DFT results

formula; space group; system; method; result
VZr; Pm-3m; -; PBEsol; lattice parameter a 3.309 Å
SiGe; P-3m1; Pb substituting for Ge (site 2 of 3), 4.17% Pb; PBE; "lattice parameter a 3.962 Å; lattice parameter c 19.61 Å; mean distance between the dopant and its 4 nearest neighbours 2.588 Å; lattice volume change on a per-atom basis 1.445 %"